Computed values

Calculations on a neutral Te-site vacancy (next to 2 Mg, 3 Pb and 1 Sn) in MgPb3Sn2Te6 (P-1) (36-atom supercell, referenced to the pure elements) with r2SCAN+rVV10 (remark: doubtful: it includes the strain energy of another functional's geometry) yield a ΔEf of 2.43 eV.

Calculations on a neutral Ti-on-Hf antisite defect in HfTiZn2 (P4/mmm) (32-atom supercell, referenced to the pure elements) with PBEsol yield a ΔEf of 0.10 eV.

With rev-vdW-DF2, we obtain for a neutral Sn-site vacancy (site 2 of 3) in Sn3Si7 (Imm2) (tin-rich, 30 atoms/cell) (remark: doubtful: it includes the strain energy of another functional's geometry) a ΔEf of 0.34 eV.

With r2SCAN, we obtain for a neutral Fe-site vacancy (next to 5 Ni and 7 Pt) in Fe3Pt4PdNi4 (Pm) (24-atom supercell, referenced to the pure elements) (remark: doubtful: it includes the strain energy of another functional's geometry) a ΔEf of 1.33 eV.

With LDA, we obtain for a neutral Al interstitial in In6AlSb7 (Imm2) (28-atom supercell, referenced to the pure elements) (remark: doubtful: it includes the strain energy of another functional's geometry) a ΔEf of 1.55 eV.

Calculations on a neutral Al-on-Ag antisite defect (site 3 of 3) in Sr2Ag4In3Al (P-4m2) (30-atom supercell, referenced to the pure elements) with optB88-vdW (remark: doubtful: it includes the strain energy of another functional's geometry) yield a ΔEf of -0.07 eV.

Calculations on a neutral N-site vacancy in Ca2InBiN (P4/mmm) (30-atom supercell, referenced to the pure elements) with MACE-MPA-0 (machine-learned potential) yield a ΔEf of 0.47 eV.

Calculations on a neutral Te-on-Sn antisite defect (next to 1 Se and 5 Te) in Sn2Ge5Se3Te4 (P1) (28-atom supercell, referenced to the pure elements) with PBEsol (remark: doubtful) yield a ΔEf of 0.87 eV.

With r2SCAN+D3(BJ)-ATM+SOC, we obtain for a neutral La vacancy (site 2 of 2) in La3TiPd12 (P4/mmm) (32-atom cell, from the pure elements) (remark: doubtful: it includes the strain energy of another functional's geometry) a ΔEf of 5.09 eV.

Calculations on a neutral Se vacancy (site 3 of 7) in TaSn3SSe7 (Pm) (24-atom cell, from the pure elements) with r2SCAN+D3(BJ) yield a ΔEf of 1.82 eV.

Calculations on a neutral Bi-site vacancy in BiSbTe (Pnma) (24-atom supercell, referenced to the pure elements) with PET-OMat-S (machine-learned potential) yield a ΔEf of 1.01 eV.

With HSE06, we obtain for a neutral Al-on-Cu antisite (next to 8 Cu) in VCu5Al2 (Pmmm) (32-atom cell, from the pure elements) (remark: doubtful: it includes the strain energy of another functional's geometry) a ΔEf of -0.12 eV.

With vdW-DF-cx, we obtain for a neutral Hf-site vacancy (site 2 of 2) in Hf3Rh2CuGaAl2 (Cm) (27-atom supercell, referenced to the pure elements) (remark: doubtful: it includes the strain energy of another functional's geometry) a ΔEf of 3.55 eV.

Calculations on a neutral Al-site vacancy (next to 5 Al, 5 Co and 4 Ru) in RuCo3CuAl3 (P4mm) (32-atom supercell, referenced to the pure elements) with SOGGA (remark: doubtful: it includes the strain energy of another functional's geometry) yield a ΔEf of 4.06 eV.

Calculations on a neutral Pd-site vacancy in Zr3PdZn2 (P4/mmm) (24-atom supercell, referenced to the pure elements) with HSE06 (remark: doubtful: it includes the strain energy of another functional's geometry) yield a ΔEf of 2.48 eV.

Calculations on a neutral In-site vacancy in CsInBr2 (C2/c) (32-atom supercell, referenced to the pure elements) with PBEsol yield a ΔEf of 0.52 eV.

Calculations on the neutral F interstitial in NaInGe2O6 (C2/c) (40-atom supercell, referenced to the pure elements) with r2SCAN yield a ΔEf of 0.03 eV.

Calculations on a neutral Na-site vacancy in CsNaPtAs2 (C2/c) (30-atom supercell, referenced to the pure elements) with SOGGA11 (remark: doubtful: it includes the strain energy of another functional's geometry) yield a ΔEf of 1.03 eV.

Calculations on a neutral V vacancy in VMo2 (Cmcm) (36-atom cell, Mo-rich) with PBEsol yield a ΔEf of 3.50 eV.

Calculations on a neutral Pt-site vacancy in Hf2PtS6 (P-3m1) (36-atom supercell, referenced to the pure elements) with OFR2 (remark: doubtful: it includes the strain energy of another functional's geometry) yield a ΔEf of 3.94 eV.

With HSE06, we obtain for a neutral Mg-on-Ca antisite in Ca3Mg2Au3 (P63/mcm) (32-atom cell, from the pure elements) (remark: doubtful: it includes the strain energy of another functional's geometry) a ΔEf of 0.34 eV.

Calculations on a neutral S-site vacancy (site 3 of 6) in CdZn3S3Se (P3m1) (48-atom supercell, referenced to the pure elements) with PET-OMat-S (machine-learned potential) yield a ΔEf of 3.21 eV.

With PBEsol, we obtain for a neutral Pd-site vacancy in FeCo2PdNi4 (P-4m2) (32-atom supercell, referenced to the pure elements) a ΔEf of 2.02 eV.

Calculations on a neutral Te interstitial in Pt2Te3 (R-3c) (tellurium-rich, 30 atoms/cell) with PET-OMat-S (machine-learned potential) yield a ΔEf of 2.02 eV.